Calculated properties

reduced-density amorphous InGaZnO4 (ρ = 5.24 g cm⁻³), In atom (neighbours O at 2.02, 2.11, 2.13, 2.15 and 2.18 Å; nearest metal In at 3.10 Å; 4.56 Å from the defect) at interstitial H (charge 0; as H on metal; nearest metals Zn at 1.7 Å, Zn at 2.3 Å, Zn at 2.9 Å, Ga at 3.1 Å and In at 3.4 Å) | HSE06 on r2SCAN geometries (remark: a learned potential made the glass; this method's Ga and In couplings were 30 to 70% too small in two measured radicals; the isotropic part lacks core polarization; this form is never the stable one in HSE06) | isotropic ¹¹⁵In HFCC: 12.8 MHz | ¹¹⁵In HFCC (smallest-magnitude principal component): 7.8 MHz | principal value of A(¹¹⁵In) with the second-largest magnitude: 8.5 MHz | A_max(¹¹⁵In) (hyperfine principal value of largest magnitude): 22.0 MHz